BEEF-vdW on rev-vdW-DF2 geometries predicts that an ordered monolayer of the phosphonic acid C6H6F9O3P (R-PO(OH)2 → RPO3H* + H*, R = 1H,1H,2H,2H-perfluorohexyl, H* on a surface anion) on bare monoclinic HfO2(001) (2.53 molecules per nm², 2 per cell) (remark: not checked against measurements; the surface may rebuild to a lower form; protons moved, so the layer isn't quite the equation's product; includes a rearrangement of the surface) has a reaction energy per molecule relative to the uncoated surface and gas-phase molecules (negative = favorable) of -3.36 eV. DD-PBE0 on r2SCAN+rVV10 geometries predicts that a (100) superlattice of rutile TiO2 and SnO2 (7 and 1 cation planes in turn, stress-free, space group P2/m) (remark: not checked against measurements; the rutile cell can't hold a distortion that may lower it) has a calculated bandgap energy of 3.10 eV. DD-RSH-CAM predicts that Zr on Mg's site in Mg3CdTe4 (space group P-43m) (an ordered alloy) has a highest thermodynamically stable charge state of 2 e and a lower end of the stable charge-state range of 0.00 e. PBEsol on r2SCAN geometries predicts that interstitial Pd in amorphous W36Si14N50 (relaxed from the largest voids, mean over sites) (remark: the same calculation in r2SCAN missed its lab check; a learned potential made the glass; an estimate, as the glass settled further at some sites; single hops understate the barrier to diffusion) has a transition-state solution energy for the easiest hop, relative to bulk palladium of 1.31 eV. PBEsol ΔSCF on r2SCAN geometries gives a Zr atom (bonded to 7 O at 2.04 to 2.49 Å; 2.9 Å from the defect's centre; 2.4 Å into the orthorhombic Hf0.5Zr0.5O2 from the electrode's outer plane that the polarization points towards) at a W vacancy (in the electrode's outer plane that the polarization points towards) in a stack of orthorhombic Hf0.5Zr0.5O2 between W(001) electrodes with 6.0 more O per nm² (remark: atoms' shifts narrowly missed their lab check; one small model of the interface; the stack has a lower, rebuilt form; includes a wider rearrangement of the stack; atoms move off their sites; a final state screened by an electron from the metal, up to 1 eV under the poorly screened one; the oxide's binding energies are probably too high) an offset of the solid's Fermi-referenced Zr 3d binding energy from the vacuum-referenced Zr 3d ionization energy of gaseous ZrF4 of -8.86 eV. ωB97M-V//ωB97X-D3(BJ) predicts that gaseous Y(allyl)2 (name: bis(allyl)yttrium) (remark: not checked against measurements; a ground state's spin is unsure) has an adiabatic electron affinity of 0.62 eV. PBEsol on HSE06 geometries predicts that a Tc_C center in C (carbon) (space group Fd-3m) (charge 0, spin 1/2, about D2d symmetry, nucleus: C with 4 C at 1.54 to 1.56 Å, 2.96 Å from the atom with the most spin, mean of 8 alike) has a ¹³C isotropic hyperfine parameter a_iso of -0.96 MHz, a dipolar part of the ¹³C hyperfine interaction, (A∥ − A_iso)/2 of 0.64 MHz and a N↑ − N↓ in the atom's Voronoi cell of 0.000 electrons. r2SCAN meta-GGA predicts that Si on N's site next to interstitial H in beta-Si3N4 (space group P63/m) (on the N site with 3 Si neighbours at a mean 1.74 Å, net spin 0 μB at charge +2 and 1 μB at charge +1, in a metastable form at charge +2) (remark: one charge is never the lowest (negative U); the pair isn't bound at some charges) has a configuration coordinate displacement ΔQ for the +2/+1 transition of 2.81 amu^½ Å and a ΔR_max between charge states +2 and +1 of 0.35 angstrom. HSE06 on r2SCAN+rVV10 geometries gives Al2Se2Te monolayer, α-In2Se3 structure, selenium-aluminum-tellurium-aluminum-selenium from the bottom (relaxed from a polar start, fourfold metal below and sixfold above) (remark: not checked against measurements; another form is lower than the polar one) an out-of-plane 2D polarization (positive upward) of -15.21 pC/m and a change in electrostatic potential from the vacuum below to the vacuum above of -1.718 V. r2SCAN+rVV10//rev-vdW-DF2 predicts that the reaction Rh(EtCp)(chd)* → Rh(cyclo[CH2CHCHCHCHCH])(EtCp)* + H* on Rh(111) precovered with 1.3 (EtCp) per nm² (1.57 nm² cell, chd: 1,3-cyclohexadiene) (remark: the same calculation in rev-vdW-DF2 missed its lab check on clean surfaces' barriers; any barrier to entering the layer is left out; the slab's lower magnetic state isn't used) has a transition-state energy referenced to the vapour-phase reactant of -0.78 eV. r2SCAN+rVV10 predicts that the etch step (*O)2Si(OH)2 + H2O(g) → (*O)Si(OH)3 + *OH (H2O breaking the Si-O back bond; once the site has reacted with 1 H2O) on amorphous SiO2 with 1.4 free OH per nm² (at the Si that starts bonded to O at 1.61, O at 1.62, O at 1.63 and O at 1.63 Å, whose 1.63 Å bond breaks, 1.45 nm² cell) (remark: one patch of a glass that a learned potential made; one site of one small amorphous model; the surface is metastable, as it has a lower form) has a change Δp in the outward component of the cell's electric dipole moment from the starting surface to the final state with products adsorbed of -0.09 e Å. a mean-field microkinetic model on optB88-vdW//rev-vdW-DF2 (worse than guessing on published processes) predicts that thermal ALD of Mo5Si3 on Mo5Si3(110) with Si termination, Mo((CH3)3CN)2(N(CH3)2)2 then SiH3CH3 (doses: 10 Pa for 2 s then 100 Pa for 10 s, with 5 s purges) (remark: this model missed its lab check; growth from the precursor alone may be false; the model has no sink for the precursor's carbon, so any that stays limits growth; no growth of Mo5Si3, with solid SiC favoured; that may be false, as this functional puts deposition too far uphill) has a net Mo GPC at 400 °C of 0.00 atoms/nm² and a net Si GPC at 400 °C of 0.00 atoms/nm². HSE06 hybrid DFT predicts that In on Si's site next to Se on Si's site in diamond cubic Si (space group Fd-3m) (in its lowest form at each charge) has a relaxation volume for q = +1, E_F at the VBM of 16.0 Å^3, a defect relaxation volume in charge state +1 at E_F = E_CBM of 13.2 Å^3, a change in formation energy per unit tensile biaxial strain in the (001) plane for charge state +1 with the Fermi level at the valence band maximum of -123 meV/%, a strain derivative of the defect formation energy for uniaxial stress along [110] (tensile strain positive), charge state +1, E_F at the VBM, minimum over defect orientations of -62 meV/% and an upper limit over orientations of the formation energy vs. tensile strain slope, uniaxial stress along [110], charge +1, Fermi energy at the valence band edge of -53 meV/%. rev-vdW-DF2 gives CH2C* dissociation to CHC* and H* on NiSi(010) with mixed Ni/Si termination (indexed with b < a < c) a transition-state C–H bond length for the bond being broken of 1.62 angstrom, a magnitude of the imaginary frequency at the transition state in the rigid-slab approximation of 1057 cm-1, a net Bader charge of the adsorbate at the transition state of -1.84 e and a zero-point vibrational energy correction to the forward reaction barrier of -0.19 eV. r2SCAN+rVV10 gives Al,Ta co-doped antipolar orthorhombic Pbca HfO2 with 6.25% Al and 6.25% Ta on the cation sites (clamped to the polar phase's (001) plane at +2% biaxial strain, in its own lowest orientation, one quasi-random Hf28Al2Ta2O64 cell) (remark: not checked against measurements) a total energy referenced to the monoclinic film of 81.5 meV per formula unit. DD-PBE0 on HSE06 geometries predicts that a Ni_Hf center in hafnon (hafnium orthosilicate) (charge 0, spin 1, about C1 symmetry, nucleus: Si with 4 O at 1.61 to 1.64 Å, 3.58 Å from the atom with the most spin) has a N↑ − N↓ in the atom's Voronoi cell of 0.003 electrons.